First-principles data

Formula & Symmetry & Case & Functional & Remark & Vacuum work function [eV] & expt. \\
\hline
CoAl & R$\bar{3}$m & (10$\bar{1}$0) slab, 4.6 Å thick film & revPBE & - & 4.0 & - \\
CoAl3 & P4/mmm & (110) surface, 5.8 Å film & PBE & - & 4.5 & - \\
Ti$_{6}$C$_{5}$N & C2/m & (010) slab, 9.0 Å thick film & LDA & - & 4.3 & - \\
LaC2 & - & (110) film, about 14 Å thick & r2SCAN & - & 2.2 & - \\
FeNiB2 & Pmc21 & (010) surface, 7.8 Å film & PBEsol & doubtful & 5.3 & - \\
CsCl-type LiAg & Pm-3m & (110) surface, 9.0 Å film & PBE & - & 3.5 & - \\
HfSn2Te4SSe & - & sheet & r2SCAN & doubtful & 5.5 & - \\
CdO & Fm-3m & (001) surface, 14.1 Å film & PBEsol & doubtful & 4.9 & - \\
CoSBr & Pmmn & sheet, 2 layers & PBE & - & 5.8 & - \\
Ru2Co3Si5 & P4/mmm & (110) surface, 6.1 Å film & r2SCAN & - & 4.9 & - \\
TiSi & - & (010) slab, slab thickness of about 13 Å & PW91 & - & 3.6 & - \\
VO$_{2}$ & Pnma & (001) slab, 16.8 Å thick film & WC & - & 4.5 & VO2 (P21/c): work function 4.81 eV \\
AuCu3-type YIn$_{3}$ & - & (111) slab, 5.3 Å thick film & r2SCAN & - & 3.5 & - \\
monoclinic CuF$_{2}$ & P2$_{1}$/c & (010) slab, 4.6 Å thick film & PBE & doubtful & 7.3 & - \\
Li$_{2}$AgP & P6$_{3}$/mmc & (0001) slab, 15.3 Å thick film & PBEsol & - & 2.0 & - \\
VCr$_{2}$O$_{6}$ & P4$_{2}$/mnm & (001) slab, 17.1 Å thick film & PBEsol & - & 4.5 & - \\
ScN & - & (110) slab, approx. thickness 10 Å, Zr instead of the outermost Sc & PBEsol & - & 2.9 & - \\
B31 NiSi & - & (001) slab, 5.5 Å thick film & revPBE & - & 4.2 & NiSi (Pnma): work function 4.82 eV \\
PtPd$_{3}$Ni$_{2}$Si$_{3}$ & Amm2 & (010) slab, 5.3 Å thick film & r2SCAN & - & 4.6 & - \\
PtAuSn8 & C222 & (010) surface, 5.9 Å film & r2SCAN & - & 4.1 & - \\
VGe$_{2}$ & P6$_{2}$22 & (0001) slab, 10.9 Å thick film & PBEsol & - & 4.3 & - \\
HfSnSe$_{2}$Te$_{2}$ & Pm & 2D form, 2-layer stack & LDA & doubtful & 5.6 & - \\
MgCdZn$_{2}$O$_{4}$ & Amm2 & (010) slab, 12.0 Å thick film & LDA & - & 5.7 & - \\
B19 TiAu & Pmma & (110) surface, 7.3 Å film & RPBE & - & 3.8 & - \\